First-principles data

[r2SCAN+D3(BJ)] Cu2ZnCdGa2S6 [#1], biaxial ε∥ = -1.2%, (001) plane: average electron effective mass = 0.17 m0
[r2SCAN+D3(BJ)] C6H21GaN3P [#9]: average electron effective mass = 1.00 m0
[MS0] KNa2AgO2 [#139] (remark: doubtful): average electron effective mass = 0.92 m0
[r2SCAN+D3(BJ)] CH3Cl3Sn [#62]: average electron effective mass = 0.74 m0
[r2SCAN] MgHg3Te4 [#115] (remark: doubtful: the gap is so narrow that the bands may be inverted): average electron effective mass = 0.03 m0
[r2SCAN] Ca2Zn3S3Te2 [#160]: average electron effective mass = 0.25 m0
[AM05] Sn2Cd3SeTe4 [#8] (remark: doubtful): average electron effective mass = 0.96 m0
[PBEsol] CsK2AsO4 [#121], uniaxial strain ∥ [110]: +0.5%: average electron effective mass = 0.43 m0
[r2SCAN] Ge3TeSeS4, ultrathin sheet (remark: doubtful): average electron effective mass = 0.27 m0
[r2SCAN+rVV10] C4H8N10O8 [#2], biaxial ε∥ = -1.6%, (010) plane (remark: doubtful): average electron effective mass = 4.30 m0
[TASK] Mg2Zn3S4Se [#119]: average electron effective mass = 0.28 m0
[PBEsol] Ca6W2N6O [#148]: average electron effective mass = 1.56 m0
[vdW-DF] C12H8AgN5O3 [C2] (remark: doubtful): average electron effective mass = 2.96 m0
[AM05] Li4OBr2 [I4/mmm], +2% biaxial strain in the (110) plane, other dimensions held: average electron effective mass = 0.41 m0
[PBEsol] KScSiSe2S2 [P21], on the lattice of KYSiSe2S2 (remark: doubtful): average electron effective mass = 1.70 m0
[rev-vdW-DF2] As2S3 [#11], constrained to the Sb2S3 lattice: average electron effective mass = 0.20 m0
[r2SCAN+D3(BJ)-ATM] SiH3F2NOS [#2], 0.5 GPa: average electron effective mass = 0.83 m0
[rSCAN] In2Al6As7P [#156] (remark: doubtful): average electron effective mass = 0.33 m0
[LAK] TaVO5 [#26], biaxial ε∥ = +3%, (001) plane: average electron effective mass = 1.68 m0
[r2SCAN] BaPd2S4 [#11], biaxial ε∥ = -0.8%, (001) plane: average electron effective mass = 0.85 m0
[r2SCAN] Sr2ZrTiN4 [P4mm] (remark: doubtful): average electron effective mass = 0.35 m0
[vdW-DF-cx] C24H16F4I2N2 [#2], uniaxial strain ∥ [010]: +1.2% (remark: doubtful: the k-points may have missed a band edge, or a crossing of bands): average electron effective mass = 8.18 m0
[HISS] CSe2 [#64], 3 GPa: average electron effective mass = 0.65 m0
[r2SCAN+D3(BJ)] C8H6Se2 [#14], 4 GPa (remark: doubtful: two programs disagree under rVV10): average electron effective mass = 1.51 m0